Computed values

## amorphous In-Ga-Zn oxide (In:Ga:Zn = 1:1:2), O atom (bonded to 2 In and 2 Zn; 3.54 Å from the defect) at an O vacancy (charge +2; the missing O was bonded to 4 In; nearest metals In at 2.3 Å, In at 2.4 Å, In at 2.4 Å, Zn at 2.8 Å and In at 3.3 Å)
r2SCAN results
remark: such values missed their lab check; a learned potential made the glass; includes a lasting rearrangement of the glass
¹⁷O C_Q: 1.81 MHz
quadrupole asymmetry parameter η: 0.26

## clean Ag(111), ordered monolayer of the amine C18H39N (R-NH2 → RNH2*, R = octadecyl), 4.63 × 10¹⁴ molecules/cm², 1 per cell
rev-vdW-DF2 results
remark: this kind of calculation missed its lab check
film thickness from the topmost atom of the uncoated substrate to the topmost atom of the monolayer, ignoring hydrogen: 20.8 Å

## fluorinated monoclinic HfO2(-111), with 18.3 F per nm², surface Hf atom (bonded to 3 O and 4 F, and to F of the adsorbate; 2.1 Å below the adsorbate-free surface's top heavy atom) beside intact adsorbed HF, coverage 0.76 per nm²
HSE06 ΔSCF on r2SCAN+rVV10 geometries results
remark: its lab check passed, but had no case like this; the surface is metastable, as it has a lower form; its calibration, in a metal, may not carry over; a bond of the surface opens; less sure for a transition metal in a compound
Hf 4f7/2 core ionization energy (relative to the vacuum level of the surface with no adsorbate, calibrated using one experimental peak): 25.04 eV

## AlEt3 adsorbed on Si0.5Ge0.5(100)-(2×1), with one Cl on each dimer atom, undissociated, 0.82 molecules/nm²
HSE06-D3//r2SCAN+rVV10 results
remark: not checked against measurements; one random arrangement of the alloy; counts from the monomer, though the vapour can be largely dimers; at best metastable, as a reacted form is lower in r2SCAN+rVV10
ΔE_ads (negative means binding): -0.65 eV